Simulation summary

ZnGaN2 (space group R3m) was studied in r²SCAN, where its ΔE_f equals -0.27 eV/atom.

Within r2SCAN+rVV10, GaGe3Sb (space group Imma) is found to have a theoretical density of 5.42 g/cm^3, a decomposition energy (negative if stable) of 89 meV atom⁻¹, an E_coh of 3.60 eV/atom and a N(E_F) of 0.07 per eV per atom.

Within r2SCAN+rVV10, Sb3 Sc2 Si5 (space group P3m1, No. 156) is found to have a ΔE_f of -0.40 eV/atom.

Within r2SCAN+rVV10, H3 Na1 S1 Se1 (space group C2/m, No. 12) is found to have a theoretical density of 1.66 g/cm^3, a decomposition energy (negative if stable) of 54 meV atom⁻¹ and an E_coh of 2.71 eV/atom.

Cu4 O8 Ti3 (space group P2/m, No. 10) was studied in r²SCAN, where its theoretical density equals 4.85 g/cm^3, its decomposition energy (negative if stable) equals 113 meV atom⁻¹ and its E_coh equals 5.58 eV/atom.

Within r2SCAN+rVV10, Hf1 In1 S5 Sc1 (space group P-1, No. 2) is found to have a calculated minimum vertical gap between the valence and conduction bands of 1.28 eV.

Within r²SCAN, Ba2 Hf1 Nb1 Te6 (space group P4/mmm, No. 123) is found to have a ΔE_f of -1.06 eV/atom.

Within r²SCAN, the (110) surface of Ca2CrH6 (space group Fm-3m) is found to have a work function of 2.52 eV.

Cu2 Ga5 N1 O2 (space group Cc, No. 9) was studied in r²SCAN, where its calculated bandgap energy equals 0.00 eV.

Within r²SCAN, F7 H8 K1 N2 Si1 (space group P2_12_12_1, No. 19) is found to have a ΔE_f of -1.87 eV/atom.

Within r²SCAN, Ba1 C3 Mg2 Y2 (space group P-1, No. 2) is found to have a ΔE_f of -0.27 eV/atom.

Ga1 Ir1 Mn4 Rh2(114) surface (space group I-4m2, No. 119) was studied in r²SCAN, where its surface energy γ equals 1.69 J/m².

Mn1 Mo1(210) surface (space group Fd-3m, No. 227) was studied in r²SCAN, where its work function equals 4.12 eV.

Within r2SCAN+rVV10, Ga5BiP4 (space group P3m1) is found to have a theoretical density of 5.27 g/cm^3, a decomposition energy (negative if stable) of 63 meV atom⁻¹, an E_coh of 3.54 eV/atom and a N(E_F) of 0.11 per eV per atom.

Ag3 Nb1 Ni1 O5 (space group P-1, No. 2) was studied in r2SCAN+U, where its theoretical density equals 6.89 g/cm^3 and its decomposition energy (negative if stable) equals 33 meV atom⁻¹.

Within the RPA on formation and cohesion (on r2SCAN's orbitals), Ru5 Ta3 (space group Pbam, No. 55) is found to have an energy of formation from the elements within the RPA of -0.37 eV/atom and a RPA atomization energy per atom of 7.50 eV/atom.